Simulation summary

- Bi2 Mn1 Zr6 [P-62m, #189], (10-10) surface: r²SCAN surface energy 1.23 J/m2
- YRe2 [P63/mmc], (10-11) surface: r²SCAN surface energy 2.42 J/m2
- Br40 Cd1 Hg7 Tl24 [I-4m2, #119], (100) surface: r²SCAN (remark: perhaps lowered by a distortion) surface energy 0.13 J/m2
- Pt7 Rh16 Ru1 [Cm, #8], (20-1) surface: r²SCAN surface energy 2.46 J/m2
- Al1 Cu1 Mg2 Se4 [Pmn2_1, #31], (120) surface: r2SCAN+rVV10 surface energy 0.56 J/m2
- Cu2 Hf1 Sn1 [P6_3/mmc, #194], (10-12) surface: r²SCAN surface energy 1.45 J/m2
- Cu1 Hf4 Pd1 [P4/mmm, #123], (001) surface: r²SCAN surface energy 1.75 J/m2
- hexagonal GeSb4Te7 [P-3m1], (0001) surface: r2SCAN+rVV10 surface energy 0.16 J/m2
- TmCu2Si2 [I4/mmm], (103) surface: r²SCAN surface energy 1.46 J/m2
- TbCrTeO6 [P-31c], (10-13) surface: r2SCAN+U (remark: may be polar) surface energy 1.38 J/m2
- alpha-PdBi2, (401) surface: r²SCAN surface energy 0.40 J/m2
- O48 Ru15 Sr16 [P-1, #2], (010) surface: r²SCAN surface energy 1.25 J/m2